DFT results

WSnS2Se2 [No. 8], 2D sheet, 2 layers thick by r2SCAN+SOC → computed band gap 0.0 eV
Ag3CuAl2 (110) surface [No. 99], 10.7 Å slab by HSEsol → work function 4.5 eV
SnPb3Se2Te2 [Fmm2] by LDA (remark: doubtful: it includes the strain energy of another functional's geometry) → energy of mixing from Pb2SeTe and Sn2SeTe in the Pmm2 structure 4.514 meV/atom
HfNiP (010) surface [No. 62], 7.3 Å slab by TM → density of states within about 0.2 eV of the Fermi level 0.835 states/eV per atom
TiMo2TaS8 [No. 187] by rVV10 → density of states within about 0.4 eV of the Fermi level 0.329 states/eV per atom, shear modulus (Hill average) 27.81 GPa, Young's modulus (Hill average) 71.31 GPa, elastic constant C11 183.0 GPa, elastic constant C12 58.85 GPa, elastic constant C13 11.27 GPa
Pd2Cu3 [No. 12], Ni_Pd defect, 1 out of 12 by HSE → substitution energy 0.9 eV
CaTeO4 [I41/a] by r²SCAN → lattice constant a 5.269 Å, lattice constant c 11.41 Å
Cd6SSeTe4 [No. 156], Sb_Te defect (site 3 of 4), 1 out of 12 by GGA-PBEsol (remark: doubtful: the moment doesn't fit the electron count, so bands are partly filled on this k-mesh) → net spin moment of the cell 0.544 μB, largest spin moment on one atom 0.097 μB
ordered Mg0.5Hg0.5Te [No. 122], Cl_Te defect, 1 out of 20 by r2SCAN+SOC (remark: doubtful: it includes the strain energy of another functional's geometry) → substitution energy -0.4 eV
YNi4In [No. 216], Va_Y× defect, supercell of 24 atoms by r2SCAN+rVV10 → density of states within about 0.4 eV of the Fermi level 0.829 states/eV per atom
NaAlSe2 [C2/c], (010) surface, 8.8 Å film by HSE → surface energy 0.1 J/m²
Pd3Cu7 [No. 2] by HISS → density of states within about 0.4 eV of the Fermi level 0.201 states/eV per atom
ordered W0.2Mo0.8S0.8Se1.2, As_S defect (site 4 of 4) in a sheet, x_As = 12.5% by GGA-PBEsol (remark: doubtful) → net spin moment of the cell 0.301 μB, largest spin moment on one atom 0.042 μB
Fr2LiInCl6 [No. 225], Kr_i× defect, pure-element reservoirs, 40-atom supercell by optB86b-vdW (remark: doubtful: it includes the strain energy of another functional's geometry) → formation energy 2.5 eV
TiNiGe [P-62m] by LDA → density of states within about 0.4 eV of the Fermi level 0.734 states/eV per atom
Ta4Ru (100) surface [No. 87], 3.6 Å slab by r²SCAN → computed band gap 0.0 eV